Simulation summary

[PET-OMat-S (machine-learned potential)] D024 TiPd3 in P63/mmc, (0001) surface, 11.3 Å film: surface energy σ = 1.46 J m-2